First-principles data

## a free-standing (111) film of 2 cation layers cut from polar orthorhombic (Pca21) HfO2, polar axis c, in-plane lattice relaxed, with areas as cut, bare, faces named by its polarization as cut
PBEsol on r2SCAN+rVV10 geometries results
remark: not checked against measurements
parent bulk phase energy with the monoclinic (P21/c) bulk set to zero: 60.0 meV per cation

## bare NiSi(010), in the setting Pnma, whose b is the shortest axis, surface Ni atom (bonded to 4 Si, and to Br of the adsorbate; 0.2 Å above the adsorbate-free surface's top heavy atom) beside intact adsorbed HBr, coverage 0.89 per nm²
r2SCAN+rVV10 results
remark: the thin slab distorts; the surface is metastable, as it has a lower form; at best metastable, as a reacted form is lower
shortest Ni–Si bond length: 2.23 Å
maximum bond distance r_max(Ni–Si): 2.36 Å
distance from surface Ni to the bonded Br atom of the adsorbate: 2.58 Å

## the gas-phase dissociative ionization e⁻ + LaOF → LaO + F⁺ + 2 e⁻
CCSD(T)//ωB97X-D3(BJ) results
remark: not checked against measurements
thermodynamic threshold energy at 0 K: 23.36 eV

## InGaZnO4 [P2/m], Sn on In's site next to a vacancy of O, with its cations ordered, on the In site with 6 O neighbours at a mean 2.19 Å and the O site with 3 In + 1 Zn neighbours at a mean 2.12 Å, net spin 1 μB at charge +2 and 0 μB at charge +1
HSE06 results
remark: one charge is never the lowest (negative U); the pair isn't bound at some charges; from an extrapolated curve; such barriers missed their lab check, and real ones can be far lower
classical electron-capture energy barrier from the crossing of the configuration-coordinate curves, initial charge +2: 0.01 eV

## a-Al2O3 slab with 7.2 surface OH per nm², reaction O-H* + SiH3(nBu) → O-SiH2(nBu)* + H2 (SiH3(nBu) = butylsilane), 1.11 nm² cell, gas at 10 Pa
transition-state theory on rev-vdW-DF2//r2SCAN+rVV10 results
remark: this method missed its lab check on sticking probabilities; a higher saddle may lie on the way; includes a surface proton's move; one patch of a glass that a learned potential made; the slab has a lower form
activation energy of the reaction from the adsorbed state, from the local Arrhenius slope at 250 °C: 0.77 eV
log10 of the forward rate constant from the adsorbed state (s⁻¹) at 250 °C: 3.6

## gas-phase abstraction Ru(chd)(CO)3 + NH2 → Ru(cyclo[CH2CHCHCHCHCH])(CO)3 + NH3, chd: 1,3-cyclohexadiene
PBE0-D3(BJ)//ωB97X-D3(BJ) results
remark: the same calculation in ωB97M-V missed its lab check on activation energies
activation enthalpy ΔH‡ at 298 K for the doublet pathway from isolated reactants: -1.2 kJ mol⁻¹

## β-Si3N4 [P63/m, hexagonal], antimony at the nitrogen position (SbN), charge -3, spin 1/2, on the N site with 3 Si at a mean 1.74 Å, about C1 symmetry, nucleus: N with 3 Si at 1.71 to 1.78 Å, 4.25 Å from the atom with the most spin
PBEsol on HSE06 geometries results
remark: this charge is never the stable one
isotropic part of the nitrogen-14 hyperfine tensor: 12.2 MHz
axial part b of the ¹⁴N hyperfine interaction (A∥ = a_iso + 2b): 1.64 MHz
quadrupolar coupling constant C_Q for nitrogen-14: -2.04 MHz
spin density integrated over the atom's Voronoi cell: 0.039 electrons

## amorphous oxide with a metal composition of In:Ga:Zn = 1:2:1, O atom (neighbours Ga at 1.84 Å (which has 5 O), Ga at 1.85 Å (4 O), Zn at 2.16 Å (5 O), Zn at 2.44 Å (5 O)), defect-free, quenched sample 1, 1 eV broadening, energy scale calibrated to ZnO's measured peak
r2SCAN with half a core hole results
remark: such values missed their lab check; a learned potential made the glass
photon energy at which the O K-edge absorption cross section first reaches 0.25 Mb: 532.78 eV
O K-edge absorption centroid position in the 528–548 eV window: 538.93 eV
position of the only O K-edge absorption peak: 535.9 eV

## beta-Ga2O3, technetium at the gallium position, on the Ga site with 6 O neighbours at a mean 2.00 Å, net spin 2 μB at charge +2 and 3 μB at charge +1
HSE06 results
remark: such barriers missed their lab check, and real ones can be far lower
classical electron-capture energy barrier from the crossing of the configuration-coordinate curves, initial charge +2: 1.25 eV
Marcus barrier for electron capture in charge state +2: 1.50 eV

## clean (111) surface of copper, reaction Ru(EtCp)2 → Ru(EtCp)* + EtCp* (Ru(EtCp)2 = bis(ethylcyclopentadienyl)ruthenium), 0.88 nm² cell
RPBE//r2SCAN+rVV10 results
remark: not checked against measurements
reaction energy from the separated reactants to the adsorbed products: 2.35 eV

## amorphous SiO2 with 4.1 OH per nm², (ethylcyclopentadienyl)(pyrrolyl)ruthenium adsorbed on a full inhibitor layer of bis(dimethylamino)dimethylsilane (bound by SiMe2(NMe2)2 + H* → SiC4H12N* + C2H7N; 2.1 per nm²), 1.45 nm² cell, gas at 10 Pa
transition-state theory on optB88-vdW//r2SCAN+rVV10 results
remark: not checked against measurements; one patch of a glass that a learned potential made; the slab has a lower form; with estimated vibrations
log10 of the fractional coverage of physisorbed or chemisorbed intact molecules in equilibrium with the gas at 250 °C, not counting reactions: -5.6

## AgTe3 [Im-3m, cubic], r2SCAN structure
HSE06 + Boltzmann transport with a constant mean free path results
remark: the same calculation in r2SCAN missed its lab check; without dispersion, so weakly bound layers or chains may lie too far apart; the lattice has imaginary phonons at 295 K in one or more functionals
apparent carrier conc. n_Hall at 295 K (from magnitude of avg. R_H): 13.9 ×10²² cm⁻³
Hall mobility at 295 K divided by the mean free path in nm: 0.346 cm²/(V s)